First-principles data

Task: estimate the PBEsol result for Mg₂SiO₄ (space group P3̄m1) (-1.5% (101̄0) biaxial strain).
Answer: frequency of the lowest Γ-point optical mode (negative values denote imaginary frequencies) 146.3 cm-1

Task: estimate the MACE-MPA-0 (machine-learned potential) result for Hf₂SnGeO₈ (space group Immm).
Answer: frequency of the lowest Γ-point optical mode (negative values denote imaginary frequencies) 66.31 cm-1

Q: What does PBE give for ordered NaCl₀.₅Br₀.₅ (space group R3̄m) (+2% biaxial strain in (101̄0), no Poisson relaxation)?
A: The frequency of the lowest Γ-point optical mode (negative values denote imaginary frequencies) is 74.79 cm-1, the average high-frequency dielectric constant is 2.631 and the n∞ (orientational average) is 1.622.

Task: estimate the PBE result for In₃GaSbP₃ (space group R3m) (-1.5% biaxial strain in (0001), no Poisson relaxation).
Answer: frequency of the lowest Γ-point optical mode (negative values denote imaginary frequencies) 52.29 cm-1

Q: What does PBE give for AgLiSO4 (space group P63)?
A: The frequency of the lowest Γ-point optical mode (negative values denote imaginary frequencies) is -101.6 cm-1, the average high-frequency dielectric constant is 2.816, the n∞ (orientational average) is 1.678 and the extraordinary minus ordinary refractive index is 0.022.

Task: estimate the PET-OMat-S (machine-learned potential) result for the barium tin titanium oxide Ba₂SnTiO₆ (space group P4/mmm) (+4.5% biaxial strain in (001), no Poisson relaxation).
Answer: frequency of the lowest Γ-point optical mode (negative values denote imaginary frequencies) -368.8 cm-1

Task: estimate the LDA result for HgZnTe2 (space group P-4m2).
Answer: frequency of the lowest Γ-point optical mode (negative values denote imaginary frequencies) 32.10 cm-1

Task: estimate the MACE-MPA-0 (machine-learned potential) result for Bi2RuFeO6 (space group R3).
Answer: frequency of the lowest Γ-point optical mode (negative values denote imaginary frequencies) 75.35 cm-1

Task: estimate the MACE-MPA-0+D3(BJ) (machine-learned potential) result for Pb3HfTi2O9 (space group Cm).
Answer: frequency of the lowest Γ-point optical mode (negative values denote imaginary frequencies) 30.93 cm-1

Task: estimate the MACE-MPA-0+D3(BJ) (machine-learned potential) result for W₂Mo₂S₇Se (space group P3m1).
Answer: frequency of the lowest Γ-point optical mode (negative values denote imaginary frequencies) 15.45 cm-1

Q: What does PBE give for the cesium aluminum fluoride Cs₃AlF₆ (space group Fm3̄m)?
A: The frequency of the lowest Γ-point optical mode (negative values denote imaginary frequencies) is -40.54 cm-1.

Task: estimate the r2SCAN+SOC result for a sheet of WMoSe4.
Answer: frequency of the lowest Γ-point optical mode (negative values denote imaginary frequencies) 103.7 cm-1